Simulation summary

wurtzite aluminum nitride (P63mc), C-Y pair (C_N–Y_Al), charge 0, spin 1/2, about C3v symmetry, nucleus: Al with 3 N at 1.88 to 1.89 Å and 1 C at 1.94 Å, 1.94 Å from the atom with the most spin, mean of 3 alike by DD-PBE0 on HSE06 geometries (remark: the isotropic part lacks core polarization) => isotropic ²⁷Al hyperfine coupling a -28.7 MHz, axial ²⁷Al hyperfine coupling b (A∥ = a + 2b) 1.34 MHz
corundum (aluminum oxide), F-F pair (F_O–F_O), charge +1, spin 1/2, about C2 symmetry, nucleus: Al with 4 O at 1.80 to 1.99 Å, with the most spin, mean of 2 alike by r²SCAN on HSE06 geometries (remark: this charge is never the stable one; the isotropic part lacks core polarization) => isotropic ²⁷Al hyperfine coupling a 608 MHz, axial ²⁷Al hyperfine coupling b (A∥ = a + 2b) 24.4 MHz